Simulation summary

Calculations on an F atom (bonded to H, and to Al of the surface; donating an H bond to F) of intact adsorbed HF on Al₂O₃ (amorphous, 7.2 surface F per nm²) (coverage 0.90 × 10¹⁴ cm⁻²) with PBEsol ΔSCF on r²SCAN+rVV10 geometries (remark: not checked against measurements; one small patch, and a learned potential made the glass; the surface is metastable, as it has a lower form; at best metastable, as a reacted form is lower; a bond of the surface opens) yield a F 1s XPS chemical shift referenced to the F atom bonded to H in the free HF molecule of -0.24 eV.